Calculated properties

Calculations on the Nb_Zr-Sc_Zr associate in m-zirconia (charge +1, spin 1/2, about C1 symmetry, nucleus: Zr with 7 O at 2.04 to 2.27 Å, 2.18 Å from the atom with the most spin) with DFT-HSE06 (remark: a lower, rearranged state exists; the isotropic part lacks core polarization) yield a ⁹¹Zr anisotropic hyperfine coupling constant b (A∥ = a + 2b) of 0.50 MHz.